- 5-layer stack of WSe2 in AbA BcB CbC BcB AbA stacking, registry given bottom first, anions in caps: DFT-LDA (remark: not checked against measurements) mean electrostatic potential at layer 2's atoms minus layer 1's (from the bottom) -50.8 mV, mean electrostatic potential at layer 3's atoms minus layer 2's (from the bottom) -1.4 mV, mean electrostatic potential at layer 4's atoms minus layer 3's (from the bottom) 1.4 mV, mean electrostatic potential at layer 5's atoms minus layer 4's (from the bottom) 50.8 mV
- NbNiB (space group Cmcm, No. 63), geometry optimized at the r²SCAN level, axis convention c < a < b: HSE06 + Boltzmann transport with a constant mean free path (remark: not checked against measurements) transverse orbital magnetoresistance Δρ/ρ (averaged over three axes, with field times mean free path at 100 T nm) 2.0 %, transverse orbital magnetoresistance Δρ/ρ (averaged over three axes, with field times mean free path at 1000 T nm) 56 %, longitudinal orbital magnetoresistance Δρ/ρ (averaged over three axes, with field times mean free path at 100 T nm) 0.84 %, longitudinal orbital magnetoresistance Δρ/ρ (averaged over three axes, with field times mean free path at 1000 T nm) 14 %
- NH3 adsorbed on Si-terminated TaSi2(10-12): detailed balance with unit sticking on RPBE//rev-vdW-DF2 (remark: the same calculation in rev-vdW-DF2 missed its lab check on binding energies) log10 of the desorption rate constant in s⁻¹ (200 °C) 12.3, log10 of the desorption rate constant in s⁻¹ (300 °C) 12.9, log10 of the desorption rate constant in s⁻¹ (400 °C) 13.3
- gaseous In(SiCl3)Cl2: PBE0-D3(BJ) In-Si distance (centre to ligand) 2.562 Å, In-Cl distance (centre to ligand) 2.316 Å, intrinsic atomic orbital charge on the central In 0.75 e, Bader charge on the central In 1.24 e
- RuSi (space group Pm$\bar{3}$m, No. 221), O atoms randomly occupying interstitial sites, concentration of 11.8 per 100 host sites: LDA on PBEsol geometries (remark: many defects may have changed form on relaxing; a cell changed shape, which a film might not allow) density of states at the Fermi level 0.25 states/(eV atom)
- H-terminated Si$_{0.5}$Ge$_{0.5}$(100)-(2×1) surface with one H per dimer atom, etch step (*Ge)(*GeH)(*Si)SiF + HF(g) + H2O(g) → (*Ge)(*Si)SiF2 + *GeH2 + H2O(g) (HF breaking the Si-Ge dimer bond, with H2O as the proton's relay), 1.22 nm² cell, Si site starting with bonds of 1.61 Å to F, 2.36 Å to another Si, and 2.39 and 2.45 Å to Ge: RPBE//r²SCAN+rVV10 (remark: r2SCAN+rVV10 missed its lab check on barriers; a higher saddle may lie on the way; a lower path may exist; one random arrangement of the alloy; the saddle covers only a later part of the step) activation barrier (from the adsorbed state) 1.14 eV, transition-state energy (relative to the separated reactants) 0.90 eV
- AlN, Ru on the Al site (RuAl), most stable geometry for each charge state: r2SCAN meta-GGA (remark: the spin is unsure; not checked against measurements) relaxation volume (charge -1, Fermi level at the valence band top) 6.5 Å³, relaxation volume (charge -1, Fermi level at the conduction band bottom) -0.2 Å³, slope of the formation energy with tensile biaxial strain in the (001) plane (charge -1, Fermi level at the valence band top) -348 meV/%, slope of the formation energy with tensile strain under uniaxial stress along [100] (charge -1, Fermi level at the valence band top) -124 meV/%
- gas-phase dissociative ionization e⁻ + Te(NH2)(NEtMe) → Te(NEtMe) + NH2⁺ + 2 e⁻: CCSD(T)//ωB97X-D3(BJ) (remark: not checked against measurements) thermochemical threshold energy at 0 K 13.35 eV
- wurtzite GaN co-doped with Zn (4.17% of cation sites) and Ta (2.08% of cation sites), zero stress, single Ga$_{45}$Zn$_2$TaN$_{48}$ SQS, homogeneous polarization switching via the nonpolar h-BN-like phase: r²SCAN+rVV10 (remark: this method missed its lab check; real films switch at far lower fields) intrinsic coercive field from the path's steepest slope (forward) 37.1 MV/cm, intrinsic coercive field from the path's steepest slope (backward) 37.0 MV/cm
- alpha-quartz SiO2 (space group P3221), interstitial Si, net spin 0 μB at charge +2 and 1 μB at charge +1, in a metastable form at charge +1: HISS (remark: such values missed their lab check) vertical emission energy if radiative (electron capture at charge +2) 1.35 eV, vertical photoionization energy (electron release from charge +1) 4.82 eV, vertical emission energy if radiative (hole capture at charge +1) 4.15 eV, vertical photoionization energy (hole release from charge +2) 7.62 eV
- wurtzite AlN with Sc on 16.7% of the cation sites, (0001) film at +3% biaxial strain, one quasi-random Al40Sc8N48 cell, uniform polarization reversal through the layered hexagonal structure: DFT-LDA (remark: not checked against measurements) switching barrier 95.0 meV per formula unit, energy of the reversed state relative to the start, with the dopants left in place 0.6 meV per formula unit
- CuAl$_2$ (space group I4/mcm, No. 140), O$_{i}$ diffusion, along the [001] axis of most rapid transport, exposed to H$_2$O and H$_2$ at 1 bar each, treated as a dilute solid solution with no compound precipitation: RPBE + harmonic transition-state theory on rescaled r²SCAN geometries and vibrations (remark: not checked against measurements; beyond the dilute limit, so only a formal value) log10 of the permeability in atoms/(m s) (100 °C) 20.6, log10 of the permeability in atoms/(m s) (400 °C) 20.5, log10 of the permeability in atoms/(m s) (800 °C) 20.6